Computed values

β-Si3N4(10-10) surface with 4.5 NH2 and 4.5 NH groups per nm², surface N atom (bonded to 2 H, and to O of the adsorbate; donating an H bond to N; 0.5 Å above the adsorbate-free surface's top heavy atom) beside reacted atomic O (turned into H2NO (with NH2 from the slab, on Si)), θ = 0.76 nm⁻² / r2SCAN+rVV10 (remark: other products may be lower) / bond length N-H: 1.02 Å / bond length N-O (to the adsorbate): 1.46 Å / hydrogen-bond length from H to its acceptor (donated to N): 2.24 Å